Calculated properties

r²SCAN+SOC gives LaTi2Fe9 (R-3m) an orbital contribution to the La magnetic moment with spins oriented along the c axis of -0.007 μB, an orbital contribution to the Ti magnetic moment with spins oriented along the c axis of -0.021 μB and an orbital magnetic moment of lanthanum with spins along the a axis of -0.012 μB. r²SCAN+SOC gives hole carriers in AsAuO6Te (#163) (remark: The undoped crystal's own electrons and holes change the coefficient by 10 μV/K or more up to 10²¹ per cm³ at 300 K, up to 10²¹ at 600 K and up to 10²¹ at 900 K, and the second set's often at heavier doping and lower temperature too. Those values, of which some even have their sign reversed, hang on the overlap, and on giving electrons and holes the same relaxation time. r2SCAN can close a real gap) a Seebeck coefficient S at T = 600 K and doping concentration 1e+18 cm⁻³ of 10 uV/K, a Seebeck coefficient S at T = 600 K and doping concentration 1e+19 cm⁻³ of 11 uV/K and a Seebeck coefficient S at T = 600 K and doping concentration 1e+20 cm⁻³ of 18 uV/K. r²SCAN+rVV10 gives Ba3OSi (#12) a total DOS at the Fermi energy of 0.23 per eV per atom and a γ_band of 2.70 mJ/(mol K²). HSE06 gives a random alloy of CuAl0.75Fe0.25S2 (I-42d) a computed band gap Eg of 1.75 eV. r2SCAN predicts that Ir-193 Moessbauer spectrometry of IrRh (#166) has a QS(Ir) of 0.50 mm/s, a Vzz at the Ir nucleus of 3.22 ×10²¹ V/m² and an iridium electric field gradient (EFG) asymmetry parameter of 0.00. r2SCAN gives Pd6Pt2Al (C2/m) a Vzz at the Pt nucleus of -4.13 ×10²¹ V/m² and a platinum electric field gradient (EFG) asymmetry parameter of 0.26. r2SCAN gives Au-197 Moessbauer spectrometry of AuBaCa2La (#123) a QS(Au) of 4.05 mm/s, a Vzz at the Au nucleus of 38.2 ×10²¹ V/m² and a gold electric field gradient (EFG) asymmetry parameter of 0.00. r²SCAN with HSE06 band edges gives Nb_Hf in Hf2N2O (#139) (under the most favorable growth conditions for the defect) (remark: further charges may be stable) a defect formation energy at the valence band maximum (q = +1) of -1.32 eV, a defect formation energy at the valence band maximum (q = 0) of 1.11 eV and a defect formation energy at the valence band maximum (q = -1) of 4.55 eV. r2SCAN gives Ca2PtRh3Si4 (#115) a Vzz at the Pt nucleus of 9.25 ×10²¹ V/m² and a platinum electric field gradient (EFG) asymmetry parameter of 0.00. r²SCAN+SOC gives TiCoNi2 (Amm2) a magnetic anisotropy constant K of 0.12 MJ/m³, a magnetocrystalline anisotropy energy of 0.033 meV per magnetic atom, a μ₀H_K of 1.3 T, a magnetic hardness parameter of 1.63 and a theoretical maximum energy product of 11 kJ/m³. r2SCAN gives IrZr3 (#121) a lowest plasmon energy of 15.92 eV and a bandwidth of hyperbolic dispersion of 0.00 eV. r²SCAN+rVV10 predicts that the AgMg(110)/γ-LiAlO2-structured LiAlO2(100) interface has an interfacial spacing d of 1.93 Å. r²SCAN+SOC gives Ge4Mn4Y3 (#71) a magnetic anisotropy constant K of 0.043 MJ/m³ and a magnetocrystalline anisotropy energy of 0.014 meV per magnetic atom. r²SCAN+SOC gives hole carriers in Se7Sn5 (#12) (remark: The undoped crystal's own electrons and holes change the coefficient by 10 μV/K or more up to 10²⁰ per cm³ at 300 K, up to 10²¹ at 600 K and up to 10²¹ at 900 K, and the second set's often at heavier doping and lower temperature too. Those values, of which some even have their sign reversed, hang on the overlap, and on giving electrons and holes the same relaxation time. r2SCAN can close a real gap. HSE06 gives these bands no gap) a Seebeck coefficient S at room temperature and doping concentration 1e+19 cm⁻³ of -5 uV/K and a Seebeck coefficient S at room temperature and doping concentration 1e+21 cm⁻³ of 17 uV/K. HSE06+SOC predicts that Cu2GeHgS2Se2 (#42) has an intrinsic carrier concentration at 600 K of 7e+15 cm^-3. r²SCAN+rVV10 shifted to the HSE06 gap gives Br3Hf2I3 (#189) an α at 589 nm (direct transitions only) of 17 per μm. r2SCAN predicts that Ba5InPd2 (#140) has a magnitude of e²qQ/h at the In site of 57.6 MHz and a highest NQR transition frequency for In of 9.60 MHz. r²SCAN+SOC gives CoNSr2 (#123) a magnetic anisotropy constant K of 0.12 MJ/m³ and a magnetocrystalline anisotropy energy of 0.074 meV per magnetic atom. HSE06+SOC predicts that hole carriers in BiTe (#164) has a Seebeck coefficient S at T = 900 K and doping concentration 1e+18 cm⁻³ of -33 uV/K, a Seebeck coefficient S at T = 900 K and doping concentration 1e+19 cm⁻³ of -30 uV/K and a Seebeck coefficient S at T = 900 K and doping concentration 1e+20 cm⁻³ of 1 uV/K. r²SCAN+U+rVV10 shifted to the HSE06 gap predicts that F3MoO (#8) has an energy at which direct absorption first reaches 10 per micrometre of 2.33 eV and an α at 589 nm (direct transitions only) of 9.2 per μm. r2SCAN gives Au-197 Moessbauer spectrometry of Au2GaMg3 (#123) a QS(Au) of 0.11 mm/s. r2SCAN gives Ca2IrNi4Sb3 (#115) a magnitude of e²qQ/h at the Ir site of 52.9 MHz and a highest NQR transition frequency for Ir of 26.4 MHz. r²SCAN+rVV10 predicts that R-3m CdCl2(0001) on I4/mmm Bi2O2Te(101) has a dipole-induced potential shift at the interface of 0.01 eV. GW (G₀W₀@r²SCAN) gives Cu2InGaSe4 (I-4) a computed band gap Eg of 0.92 eV. r2SCAN predicts that Mg2PtZn (#63) has a Vzz at the Pt nucleus of -4.57 ×10²¹ V/m² and a platinum electric field gradient (EFG) asymmetry parameter of 0.35. r²SCAN+rVV10 with HSE06 band edges gives the ZrO2(110) (Pca21)/PbSe(110) (Fm-3m) heterojunction (remark: this method missed its lab check) a ΔEc (film relative to the substrate) of 2.32 eV. r2SCAN gives LaN3Ta (#12) an energy above the ground-state hull of 128 meV atom⁻¹, a cohesive energy of the solid of 6.55 eV per atom, a total DOS at the Fermi energy of 0.22 per eV per atom, a γ_band of 2.60 mJ/(mol K²), a calculated density of 7.47 g cm⁻³ and a formation energy with SOC of -1.301 eV per atom. HSE06 gives Se_B in chalcopyrite BCuSe2 a (+/0) donor level above the valence band of 0.13 eV, a (+/0) donor level below the conduction band of 2.27 eV, a (0/−) acceptor level above the valence band of 0.92 eV, a (0/−) acceptor level below the conduction band of 1.47 eV, a (−/2−) double acceptor level above the valence band of 1.51 eV and a (−/2−) double acceptor level below the conduction band of 0.88 eV. r²SCAN+rVV10 and r²SCAN gives MgTe2Zn (#115) an effective mass of the hole polaron of 0.79 m₀. r2SCAN predicts that Cu 2p core electrons in BaCu3O4 (#65) (reference: copper, in space group 225) (remark: Divalent Cu's line probably comes out about 2 eV too low, so even the shift's sign may be wrong) has a VBM-referenced binding energy (BE) of 931.56 eV, a core-level binding energy shift of -1.14 eV and a screening correction to the initial-state core-level shift of -1.28 eV. r²SCAN+rVV10 predicts that bilayer ZnAl2S4 has a kn of 47.3 GPa/nm, a tangential interface stiffness (Kt) of 12.1 GPa/nm and a spacing between the closest atomic planes of the two layers of 3.133 Å. r²SCAN shifted to the HSE06 gap gives GaS5Sr2Ti (#36) a computed excess of the optical onset over the energy gap of 0.39 eV and an energy at which direct absorption first reaches 10 per micrometre of 4.32 eV.